DFT results

Crystal & Space group & System & Functional & Remark & Top optical phonon [cm-1] \\
\hline
Mg₂Pb₃S₃Se₂ & R3̄m, rhombohedral & (101̄0) plane strained biaxially by -2% & r2SCAN & without LO-TO splitting & 309 \\
CaYCu₄ & F4̄3m, cubic & - & r2SCAN & without LO-TO splitting & 215 \\
TlGaSSe & P6₃mc, hexagonal & - & r2SCAN+D3(BJ) & without LO-TO splitting & 296 \\
Li5HF4 & R-3m & +3% biaxial strain in the (0001) plane & r2SCAN & without LO-TO splitting & 1085 \\
VZn₂Ga & P4/mmm, tetragonal & - & r2SCAN & without LO-TO splitting & 276 \\
BaRuIrGe₂ & I4̄m2, tetragonal & - & SevenNet-0 (machine-learned potential) & without LO-TO splitting & 223 \\
SrSn₄Se₅ & Immm, orthorhombic & uniaxial strain ε = -3% along [010] & PET-OMAD-S (machine-learned potential) & without LO-TO splitting & 218 \\
foordite tin niobate & - & - & PET-OMAD-S (machine-learned potential) & without LO-TO splitting & 858 \\
TaAu & P4/nmm & -2.4% uniaxial strain along [100] & EAM (force field) & without LO-TO splitting & 133 \\
La₃FeSb & P4mm, tetragonal & - & PBEsol & without LO-TO splitting & 132 \\
Zr₂Co₂Au & Immm, orthorhombic & - & PET-OMat-S (machine-learned potential) & without LO-TO splitting & 270 \\
SrPb3O4 & I4mm & - & HSE06 & without LO-TO splitting & 502 \\